ordered Zr<sub>0.8</sub>Ti<sub>0.2</sub>O (C2/m, No. 12) by mBEEF => volume 13.1 Å³ per atom
Pt<sub>2</sub>Al<sub>3</sub> intermetallic (P-3m1, No. 164), under +2.25% shear between [0001] and [1-100] by HSE03 => calculated band gap 0.00 eV
YBiC3N6 (Cm) by vdW-DF-C09 => hole mass (harmonic mean over directions) 0.334 m_e
SnSi<sub>8</sub>C (R3m, No. 160), under an applied pressure of 6 GPa by LDA => volume 17.6 Å³ per atom
LiScPdGe (lithium scandium palladium germanide) (P-43m, No. 215) by mBEEF => density of states within about 0.4 eV of the Fermi level 0.426 states/eV per atom
FeMn2S4 (C2/m) by LDA => calculated band gap 0.00 eV
Pt<sub>2</sub>ZnSi<sub>2</sub> (platinum zinc silicide) (P-3m1, No. 164), under an applied pressure of 8 GPa by vdW-DF3-opt2 => density of states within about 0.2 eV of the Fermi level 0.304 states/eV per atom
CsMgBiCl<sub>6</sub> (cesium magnesium bismuth chloride) (P312, No. 149), under an applied pressure of 3 GPa by N12 => onset of strong absorption (10 per μm) 4.258 eV, reflectance at 589 nm 10.80 %, refractive index at 589 nm 1.979, extinction coefficient at 589 nm 0.000, refractive index at 193 nm 1.192, extinction coefficient at 193 nm 0.699
BaFe<sub>2</sub>As<sub>4</sub>O<sub>14</sub> (C2/c, No. 15) by MACE-MPA-0 (machine-learned potential) (remark: not the ground state) => shear modulus (Hill average) 28.65 GPa, Young's modulus (Hill average) 68.86 GPa, Poisson's ratio (Hill average) 0.202, longitudinal speed of sound in a polycrystal 4.296 km/s, transverse speed of sound in a polycrystal 2.626 km/s, elastic Debye temperature 352.4 K
TaS<sub>2</sub> (tantalum sulfide) (Pa-3, No. 205) by LDA => density of states within about 0.4 eV of the Fermi level 0.883 states/eV per atom
Cu<sub>4</sub>ScInAl<sub>2</sub>S<sub>4</sub>Se<sub>4</sub> (C2, No. 5), -1% biaxial strain parallel to (100) by r2SCAN => mean electron effective mass 0.22 electron masses
MoTlOCl<sub>4</sub> (C2, No. 5), +3% strain applied along the [001] axis by r²SCAN+rVV10 => largest spin moment on one atom 0.839 μB, energy relative to the unstrained cell 1.841 meV/atom, uniaxial stress, positive in tension 0.886 GPa